DFT results

compound	space group	case	method	remark	formation enthalpy [eV per atom]
Zr2TiS6	P-31m	P-31m chemical order, 33% hetero-pairs	MACE-MPA-0 (machine-learned potential)	doubtful: it includes the strain energy of another functional's geometry	-1.4
PtZn2Ag2	Cm	-	AM05	doubtful: it includes the strain energy of another functional's geometry	-0.2
TaRh2	Immm	-	PET-OMat-S (machine-learned potential)	-	-0.4
NbMn4Co	F-43m	-	LDA	doubtful: it includes the strain energy of another functional's geometry	0.0
HfIrFeB2	I-4m2	-	LDA	-	-0.7
Sr2In6Si	P-3m1	-	LDA	-	-0.3
ordered Sc2Si0.5Ge0.5S	P2/m	-	SCAN	doubtful: it includes the strain energy of another functional's geometry	-1.5
In5BNAs5	Cm	-	r2SCAN	-	-0.1
SnBiTe3	P21/m	-	r2SCAN+rVV10	-	-0.2
YGe2	P6/mmm	-	SevenNet-0 (machine-learned potential)	-	-0.5
Ca2MoRuO6	C2/m	-	r2SCAN	-	-2.3
ordered Sn0.2Ge0.8Se	C2/m	-	r2SCAN	-	-0.2